1. a-Si3N4 with an areal density of 4.3 per nm² for NH2 and 4.3 per nm² for NH, reaction MoF6 → MoF5* + F* at a full inhibitor layer of acetic acid (bound by AcOH + NH2* → C2H3O2* + NH3; 4.3 per nm²), A = 1.16 nm² per cell: rev-vdW-DF2//r2SCAN+rVV10 (remark: not checked against measurements; its edge-sharing tetrahedra may be unusually reactive; one patch of a glass that a learned potential made; the slab has a lower form) reaction energy to the adsorbed products, relative to the separated reactants -0.75 eV